DFT results

Within r2SCAN+U, a (101) slab of Fe3Si2O8 [P21/c] (terminated by O over O and SiO2) is found to have a surface energy of 0.86 J/m2. Within DFT-r2SCAN, a (100) slab of PbMgCa [Pnma] (terminated by Ca over Mg) is found to have a surface energy of 0.72 J/m2. The (100) surface of NiAl2O4 [P4122] (ending in half a plane of Ni2O4 over NiAl3O4) was studied in r2SCAN+U, where its surface energy equals 2.08 J/m2. A (102) slab of Sc2GeS4 [Pnma] (terminated by Ge over 2 S) was studied in DFT-r2SCAN, where its surface energy equals 0.52 J/m2. Within DFT-r2SCAN, a (10-10) slab of Ho5Ge3C [P63/mcm] (terminated by Ge over Ho) is found to have a surface energy of 1.37 J/m2. Within r2SCAN+rVV10, a (0001) slab of Ta2O11Se2 [R-3m] (terminated by O over Se) is found to have a surface energy of 0.27 J/m2. A (10-14) slab of NdCsTe2 [R-3m] (terminated by Te over CsNd) was studied in r2SCAN+rVV10, where its surface energy equals 0.36 J/m2. Within DFT-r2SCAN, a (0001) slab of Au2Pt3Ba [P6/mmm] (terminated by a half-occupied layer of BaAu2 over 3 Pt) is found to have a surface energy of 1.43 J/m2. Within DFT-r2SCAN, a (101) slab of ordered Na0.5Li1.5Ge [Pnma] (terminated by Li over Ge) is found to have a surface energy of 0.55 J/m2. A (01-12) slab of TiMgF6 [R-3] (terminated by F over 2 F) was studied in DFT-r2SCAN, where its surface energy equals 0.39 J/m2. A (021) slab of Fe2TlSe2 [Cmcm] (terminated by a half-occupied layer of Fe over Se) was studied in DFT-r2SCAN, where its surface energy equals 0.53 J/m2. Within DFT-r2SCAN, a (100) slab of Sn4Pd2CaSr [Amm2] (terminated by a half-occupied layer of SrPd over Sn) is found to have a surface energy of 0.88 J/m2. Within DFT-r2SCAN, the (211) surface of Ba [Im-3m] (ending in half a plane of Ba over Ba) is found to have a surface energy of 0.39 J/m2. A (110) slab of NbHf3O [Pm-3m] (terminated by a half-occupied layer of Hf over HfNbO) was studied in DFT-r2SCAN, where its surface energy equals 2.14 J/m2. Within DFT-r2SCAN, the (0001) surface of BaFe2Al9 [P6/mmm] (ending in half a plane of Al over BaFe2Al3) is found to have a surface energy of 1.54 J/m2. Within DFT-r2SCAN, the (0001) surface of Dy2O3 [P-3m1] (ending in O over Dy) is found to have a surface energy of 0.99 J/m2.